Computed values

| Compound | Symmetry | System | Theory | Remark | Result |
|---|---|---|---|---|---|
| ZnInGaO4 | R3m | Si on O's site, ordered model, (1 Zn + 3 In)-coordinated O site, charge +4, Si relaxed off the site, like an interstitial beside a vacancy, no free-carrier scattering, 1e20 defects/cm³ | r²SCAN + T-matrix and Boltzmann transport | this method missed its lab check on dopants that give free carriers; the real, disordered material conducts heat much less well; rough, as an atom is too loosely held to be harmonic | mean phonon-defect scattering rate τ⁻¹ at 0.5 THz from the mass perturbation VM alone 0.00017 ns⁻¹; mean phonon-defect scattering rate τ⁻¹ at 1 THz from the mass perturbation VM alone 0.0026 ns⁻¹; mean phonon-defect scattering rate τ⁻¹ at 1.5 THz from the mass perturbation VM alone 0.012 ns⁻¹; mean phonon-defect scattering rate τ⁻¹ at 2 THz from the mass perturbation VM alone 0.031 ns⁻¹; mean phonon-defect scattering rate τ⁻¹ at 3 THz from the mass perturbation VM alone 0.26 ns⁻¹; mean phonon-defect scattering rate τ⁻¹ at 4 THz from the mass perturbation VM alone 0.40 ns⁻¹ |
| beta-Ga2O3 | - | Be_Ga, 1 × 10²⁰ defects per cm³ on tetrahedral gallium sites, each of charge +1, excluding scattering by free electrons and holes | PBEsol (partly with r²SCAN force constants) + T-matrix and Boltzmann transport | the same calculation in r2SCAN missed its lab check on dopants that give free carriers | mean phonon-defect scattering rate τ⁻¹ at 1.5 THz from the mass perturbation VM alone 0.32 ns⁻¹; mean phonon-defect scattering rate τ⁻¹ at 2 THz from the mass perturbation VM alone 1.1 ns⁻¹; mean phonon-defect scattering rate τ⁻¹ at 3 THz from the mass perturbation VM alone 5.3 ns⁻¹; mean phonon-defect scattering rate τ⁻¹ at 4 THz from the mass perturbation VM alone 20 ns⁻¹; mean phonon-defect scattering rate τ⁻¹ at 6 THz from the mass perturbation VM alone 48 ns⁻¹ |